Computed values

We ran LDA on r2SCAN+rVV10 geometries on an isolated slab with 6 metal-atom layers built from bulk P42/nmc Hf0.5Zr0.5O2 in the (110) orientation (indexed on a 3.6 × 3.6 × 5.2 Å cell, Hf and Zr in alternate planes, with 2 NH3 taken up on each face per 26 Å² cell) (remark: not checked against measurements; it may have no barrier to the lower form; sensitive to the arrangement of H; only metastable) and found that its size of the vacuum-level shift from one face to the other is 0.00 eV. We ran scalar-relativistic r2SCAN on an isolated neutral Ga–Hf atom pair (lowest electronic state found, spin-unrestricted) and found that its net number of unpaired spins at a separation of 0.8 Å is 3, its net number of unpaired spins at a separation of 0.9 Å is 3, its net number of unpaired spins at a separation of 1 Å is 1, its net number of unpaired spins at a separation of 1.1 Å is 1, its net number of unpaired spins at a separation of 1.2 Å is 1 and its net number of unpaired spins at a separation of 1.3 Å is 1. When the insertion channel of the gas-phase SiH2 + SiH3CH3 reaction leading to CH3SiH2SiH3 is calculated with CCSD(T)//ωB97X-D3(BJ), the ΔH of reaction at 298 K is -221.7 kJ mol⁻¹. We ran ωB97X-D3(BJ) on gaseous Pt(MeCp)Me3 (name: trimethyl(methylcyclopentadienyl)platinum) and found that its zero-point energy is 6.105 eV. When Li on free-standing pristine graphene under +4% biaxial strain (tensile) (where it lands) is calculated with r2SCAN+rVV10 (remark: the spin state depends on the k-mesh), the m_Hirshfeld(Li) is 0.00 Bohr magnetons and the total magnetic moment is 0 Bohr magnetons. We ran r2SCAN+rVV10 on Ru(EtCp)2 adsorbed on amorphous Si2N2O with 1.7 NH2, 3.4 OH and 3.4 NH per nm² (coverage 0.85 per nm², intact) (remark: one small patch, and a learned potential made the glass; the surface is metastable, as it has a lower form) and found that its closest nonbonded contact between adsorbate Ru and surface H is 2.81 angstrom and its largest Ru-C bond length change, adsorbed minus free molecule is 0.018 angstrom. We ran r2SCAN-D4/SMD//B3LYP-D4 on aqueous Zr-O scission with H3PO4 as the etching species (ZrF3-OZr(OH)3 cluster for ZrO2) (3 further explicit waters, etchant at 1 mol/L, a path on which the metal first binds the new group) (remark: this method missed its lab check; includes the metal's uptake of water; the metal may hold too few waters; forms with a further bridge, which can be much lower, were left out) and found that its Gibbs energy change ΔG for forming the prereaction complex from the separated reactants at 25 °C is -94.1 kJ mol⁻¹, its activation free energy from the separated reactants to the first transition state (Zr–O bond formation) at 25 °C is -76.1 kJ mol⁻¹, its relative free energy ΔG of IM1 at 25 °C (bond still intact, new ligand other than water at the metal centre, separated reactants taken as zero) is -130.4 kJ mol⁻¹, its ΔG(TS2, 2 H transfers) vs. separated reactants at 25 °C is -97.8 kJ mol⁻¹, its Gibbs free energy of the second intermediate (bond intact, new non-water ligand on the metal) relative to the separated reactants at 25 °C is -128.9 kJ mol⁻¹ and its G(TS3, Zr-O forming) − G(separated reactants) at 25 °C is -97.9 kJ mol⁻¹. When a Ga dangling bond (backed by three N) with Si in place of the Ga near the interface of SiO2 on the polar faces of GaN (0.6 Å into the GaN from interface 1, the Ga face, (0001), of GaN against SiO2) is calculated with TASK (remark: one site in one model; the same calculation in HSE06 missed its lab check), the trap energy E_T − E_V for the +2/+1 transition, with respect to the GaN valence band is 1.48 eV and the trap energy E_T − E_V for the +1/0 transition, with respect to the GaN valence band is 2.49 eV. When iPrOH adsorbed on a free monolayer of MoS2, with one top S in 16 missing (coverage 0.72 per nm², intact) is calculated with r2SCAN+rVV10, the surface preparation energy (distortion to the adsorption geometry) is 0.00 eV, the deformation energy of the adsorbate is 0.00 eV, the interaction energy (E_int) of the distorted fragments, adsorbate and surface is -0.42 eV and the dispersion component of the adsorption energy from the nonlocal correlation functional is -0.27 eV. We ran r2SCAN+rVV10 on rev-vdW-DF2 geometries on an ordered monolayer of the carboxylic acid C19H38O2 (R-COOH → RCOO* + H*, R = octadecyl, H* on a surface anion) on bare m-HfO2(001) surface (2.53 molecules per nm², 2 per cell) (remark: this kind of calculation missed its lab check; such changes were mostly too negative; includes a rearrangement of the surface) and found that its coating-induced vacuum level shift without band bending is -1.58 eV. We ran PBE0-D3(BJ)//ωB97X-D3(BJ) on an intermediate of the gas-phase ligand exchange NbF5 + Al(CH3)3 → Nb(CH3)F4 + Al(CH3)2F (singlet, with both the old and the new bonds) (remark: not checked against measurements) and found that its 298 K enthalpy referenced to the isolated reactants is -98.6 kJ mol⁻¹. We ran DFT (r2SCAN) on an In atom (bonded to 5 O; to 6 O without the defect; 2.60 Å from the defect) at an O vacancy holding two H (charge +2; as one H on metal and a hydroxyl; the missing O was bonded to 2 In, 1 Ga and 1 Zn; nearest metals Zn at 1.9 Å, In at 2.2 Å, Ga at 2.4 Å, In at 2.6 Å and Zn at 3.2 Å) in amorphous In-Ga-Zn oxide (In:Ga:Zn = 2:1:2) (remark: not checked against measurements; a learned potential made the glass; without the cell's charged background, about 0.2 eV higher per unit of positive charge; with the core hole its sign may differ) and found that its initial-state In 1s core-level binding energy shift relative to the In average in the defect-free film is 0.28 eV and its initial-state In 1s core-level binding energy shift relative to the same atom in the defect-free structure is 0.55 eV. When the second transition state in the aqueous cleavage of the Si-C bond of Si(OH)3-CH=CH2 (a cluster model of a low-k film, as made or after a plasma) by acid hydrolysis with H3O⁺ (3 further explicit waters, etchant at 1 mol/L, direct path with no adduct; at this point: Si-O forms and Si-C breaks) is calculated with B3LYP-D4/C-PCM, the Si–C distance to the leaving group is 2.554 angstrom, the imaginary-mode frequency ν_i (magnitude) is 41 cm⁻¹, the length of the forming Si–O bond is 3.020 angstrom and the attack angle relative to the bond to the leaving group is 161 degrees. When the reaction CO2* → CO* + O* on Mo(110) precovered with 10.7 CO per nm² (1.12 nm² cell) is calculated with harmonic transition-state theory on optB88-vdW//rev-vdW-DF2 (remark: the same calculation in rev-vdW-DF2 missed its lab check on clean surfaces' barriers; any barrier to entering the layer is left out; the saddle is mainly another motion than the bond's breaking), the log10 of the reactive sticking coefficient at 300 °C, neglecting site blocking by the layer is -6.6. When a Si atom (bonded to 4 O at 1.59 to 1.64 Å; 0.3 Å into the amorphous InGaZnO4 from the interface) in a stack of amorphous SiO2 on an amorphous InGaZnO4 substrate is calculated with hybrid DFT (HSE06) (remark: one small model of the interface), the q_Si (IAO, ground state) is 1.70 e. When Cu(111) with adsorbed CH3 is calculated with optB88-vdW//rev-vdW-DF2 (remark: the same calculation in rev-vdW-DF2 missed its lab check on binding energies), the free energy of adsorption with harmonic vibrational contributions at 200 °C and 10 Pa is -0.35 eV, the free energy of adsorption with harmonic vibrational contributions at 300 °C and 10 Pa is -0.11 eV and the free energy of adsorption with harmonic vibrational contributions at 400 °C and 10 Pa is 0.12 eV.